| Crystal | Symmetry | System | Theory | Remark | Result |
|---|---|---|---|---|---|
| polar Pca2₁ phase of Hf0.5Zr0.5O2 with 6.25 cat.% Sr and compensating vacancies on 3.12% of O sites | - | (001) film at -2% biaxial strain, one quasi-random Hf15Zr15Sr2O62 cell, single domain, axis 1 the long one and 3 along the polarization as counted from fluorite | r2SCAN+rVV10 | - | clamped-ion elastic constant C33 428 GPa |
| amorphous InGaZnO4 of low density (4.75 g/cm³) | - | O atom (bonded to 2 Ga and 1 Zn at 1.83 to 2.00 Å), defect-free, quenched sample 3 | HSE06 on r2SCAN geometries | such values missed their lab check; a learned potential made the glass | NQCC C_Q for ¹⁷O 5.99 MHz |
| W | Im-3m | C interstitial defect (C_i), most stable site, C next to 6 W, C taken from diamond | PBEsol on rescaled r2SCAN geometries | the same calculation in r2SCAN missed its lab check on heats of solution | solution energy without ZPE correction 1.99 eV |
| θ-Al2O3 | C2/m | vacant O site (VO), charge +1, spin 1/2, on the O site with 3 Al at a mean 1.83 Å, about Cs symmetry | PBEsol on HSE06 geometries | this charge is never the stable one | total spin-up minus spin-down population of the Al atoms 0.67 electrons; total spin-up minus spin-down population of the O atoms 0.33 electrons |
| OH-terminated amorphous SiO2 (4.1 OH nm⁻²) | - | P atom (in a molecule with no bond to the surface; bonded to 3 O and C) of intact adsorbed BuPO3H2, coverage 0.69 per nm² | r2SCAN ΔSCF on r2SCAN+rVV10 geometries | not checked against measurements; one small patch, and a learned potential made the glass; the surface is metastable, as it has a lower form | core-level P 2p3/2 binding-energy shift (relative to P bonded to 3 O and C in gaseous BuPO3H2) 0.17 eV; initial-state part of the P 2p3/2 shift (relative to P bonded to 3 O and C in gaseous BuPO3H2) 0.95 eV; final-state (screening) part of the P 2p3/2 shift (relative to P bonded to 3 O and C in gaseous BuPO3H2) -0.78 eV |
| Ce-alloyed polar Pca2₁ ZrO2 with Ce on 6.25% of cation sites | - | (111) film at +3% biaxial strain, one quasi-random Zr30Ce2O64 cell, uniform polarization reversal with the polar and spacer layers swapping roles | r²SCAN | not checked against measurements | end-point energy difference of the switching path (final minus initial) at fixed dopant arrangement 0.0 meV per formula unit; spontaneous polarisation along c, taken as half the switched charge 36.0 μC cm⁻² |
| gas-phase dissociation GaH(OEt)⁻ → Ga(OEt) + H⁻ | - | - | ωB97M-V//ωB97X-D3(BJ) | not checked against measurements | ΔE_diss(0 K) 1.82 eV |
| amorphous In-Ga-Zn oxide (In:Ga:Zn = 5:1:6) | - | O atom (bonded to 2 In and 2 Zn; 3.42 Å from the defect) at an O vacancy holding one H (charge -1; as H on metal; the missing O was bonded to 1 In, 1 Ga and 2 Zn; nearest metals Zn at 1.9 Å, Ga at 1.9 Å, In at 2.2 Å, Zn at 2.3 Å and Zn at 3.4 Å) | HSE06 on r2SCAN geometries | such values missed their lab check; a learned potential made the glass; it may ionize in a larger cell; metals trap two of the electrons, and in HSE06 such forms are almost never as stable as charge +1 | NQCC C_Q for ¹⁷O -2.75 MHz |